[r²SCAN] yavapaiite-type BaHfP2O8: formation enthalpy = -3.1 eV per atom